monoclinic Ho5Ir2 (C2/c); r²SCAN; states at the Fermi level: 0.85 per eV per atom
monoclinic Na3CeCr2Se6 (C2/m); r²SCAN; states at the Fermi level: 0.27 per eV per atom
tetragonal Y4ScS5 (I4/mmm); r²SCAN; states at the Fermi level: 0.48 per eV per atom
tetragonal Y3Cu2Ga (P4/mmm); r²SCAN; states at the Fermi level: 0.63 per eV per atom
orthorhombic MoPd4Au (Pmmm); r²SCAN; states at the Fermi level: 0.58 per eV per atom
Sc4CoAl3 (P4/mmm); r²SCAN; states at the Fermi level: 0.36 per eV per atom
orthorhombic SrPdAu (Imma); r²SCAN; states at the Fermi level: 0.24 per eV per atom
monoclinic Ca3Cu8Ga3 (C2/m); r²SCAN; states at the Fermi level: 0.41 per eV per atom
hexagonal MgFe6Ge6 (P6/mmm); r²SCAN; states at the Fermi level: 0.25 per eV per atom
tetragonal La2CrPdAs2O2 (P-4m2); r²SCAN; states at the Fermi level: 0.38 per eV per atom
tetragonal Mn4Cu2Ga2N (P4/mmm); r²SCAN; states at the Fermi level: 0.37 per eV per atom
Ca2MnIr4Si3 (P-4m2); r²SCAN; states at the Fermi level: 0.31 per eV per atom
monoclinic Zr2Se (C2/m); r²SCAN; states at the Fermi level: 0.78 per eV per atom
orthorhombic Sn2Te3 (Pnma); r²SCAN+rVV10; states at the Fermi level: 0.10 per eV per atom
orthorhombic CrIr2 (Pnma); r²SCAN; states at the Fermi level: 0.42 per eV per atom
Zr4Ti3 (P63/m); r²SCAN; states at the Fermi level: 0.99 per eV per atom